Simulation summary

r2SCAN molecular dynamics predicts that a recoil event initiated on the nitrogen sublattice of AlN in No. 186 (wurtzite, coordinated by 4 Al, 192-atom supercell at 0 K, recoil direction about 3° from [10-10] and 59° from the direction to a bonded neighbor, impact parameter 0.5 Å with the Al atom 3.6 Å ahead, single trajectory at a recoil energy of 15.7 eV) has a ΔE_pot at 2.29 fs (relative to the pristine crystal) of 0.99 eV, a ΔE_pot at 3.83 fs (relative to the pristine crystal) of 2.32 eV, a ΔE_pot at 5.39 fs (relative to the pristine crystal) of 3.78 eV, a ΔE_pot at 7.88 fs (relative to the pristine crystal) of 5.80 eV, a ΔE_pot at 11.59 fs (relative to the pristine crystal) of 8.45 eV and a ΔE_pot at 17.26 fs (relative to the pristine crystal) of 11.24 eV. r2SCAN molecular dynamics gives a recoil event initiated on the carbon sublattice of SiC in No. 216 (primary knock-on atom with 4 bonds to Si, given 39.1 eV of kinetic energy along [0.32 -0.48 1], 26° from head-on with a bonded neighbor, aimed 0.8 Å wide of the Si atom 1.7 Å ahead, one 184-atom simulation at 0 K) a ΔE_pot at 2.25 fs (relative to the pristine crystal) of 5.52 eV, a ΔE_pot at 3.16 fs (relative to the pristine crystal) of 11.64 eV, a ΔE_pot at 5.16 fs (relative to the pristine crystal) of 18.50 eV, a ΔE_pot at 7.05 fs (relative to the pristine crystal) of 11.48 eV, a ΔE_pot at 10.97 fs (relative to the pristine crystal) of 13.39 eV and a ΔE_pot at 15.82 fs (relative to the pristine crystal) of 19.41 eV. r2SCAN gives a recoil event initiated on the silicon sublattice of Si in No. 227 (one simulation of a primary knock-on atom with 4 bonds to silicon, 0 K cell of 144 atoms, launched with 15.7 eV roughly 3° off [211] and 22° from head-on toward a bonded neighbor, launch line passing 0.9 Å from the silicon atom 2.2 Å ahead) (remark: not checked against measurements) a max. PE over trajectory frames (perfect lattice taken as zero) of 13.79 eV. PBEsol on r2SCAN geometries gives a recoil event initiated on the silicon sublattice of ordered Si0.5Ge0.5 in No. 216 (E_recoil = 10.9 eV, single run, T = 0 K, N = 144 atoms, CN = 4 (Ge), PKA direction [0.34 0.92 -1], 49° off the PKA→Ge bond vector, impact parameter b = 1.0 Å to Si 3.8 Å ahead) (remark: not checked against measurements) a max. PE over trajectory frames (perfect lattice taken as zero) of 7.70 eV. r2SCAN predicts that a recoil event initiated on the nitrogen sublattice of Si3N4 (β-Si3N4 structure, single trajectory of a PKA given 17.2 eV, initially on a threefold axis and coordinated by 3 Si, 182-atom supercell, T = 0 K, recoil direction [-0.01 0.26 -0.26 -1], 64° from the direction to a bonded neighbor, impact parameter 1.5 Å with the N atom 2.4 Å ahead) (remark: not checked against measurements) has a max. PE over trajectory frames (perfect lattice taken as zero) of 14.27 eV.